| compound | symmetry | case | functional | remark | result |
|---|---|---|---|---|---|
| barium strontium yttrium oxide (Ba₂SrY₄O₉) | R3 | - | r2SCAN meta-GGA | doubtful | directionally averaged hole effective mass (harmonic mean) 2.464 m_0 |
| beryllium lithium vanadium oxide (BeLiVO₄) | I4̄ | +0.75% biaxial strain parallel to (100) | r2SCAN+D3(BJ)-ATM | - | mean clamped-ion dielectric constant 3.335; mean long-wavelength refractive index 1.826 |